{"compound": "Y4HfZn5", "space_group": "P4/mmm", "method": "r²SCAN", "plasma frequency [eV]": 3.28, "√⟨v_F²⟩ [×10⁵ m/s]": 3.27, "ρ_0 × λ [×10⁻¹⁶ Ω m²]": 16.5, "minimum plasma frequency [eV]": 2.17, "largest intraband plasma frequency [eV]": 3.71, "ρ_0λ along the best axis [×10⁻¹⁶ Ω m²]": 13.4}
{"compound": "MoZnGa2", "space_group": "I4/mmm", "method": "r²SCAN", "plasma frequency [eV]": 2.16, "√⟨v_F²⟩ [×10⁵ m/s]": 5.53, "ρ_0 × λ [×10⁻¹⁶ Ω m²]": 58.8, "minimum plasma frequency [eV]": 2.04, "largest intraband plasma frequency [eV]": 2.40, "ρ_0λ along the best axis [×10⁻¹⁶ Ω m²]": 53.6}